Simulation summary

1. Al3Ti (titanium trialuminide) (space group No. 139), freestanding [001]-oriented nanowire, 0.61 nm in diameter,, D022 structure, 16 atoms per repeat, as Al12Ti4: r²SCAN (remark: partly reconstructed from the ideal cut; magnetic here, unlike the bulk, perhaps spuriously) mean change in bond length on relaxing from the ideal cut 4.7 %, largest distance between nuclei across the wire 5.2 Å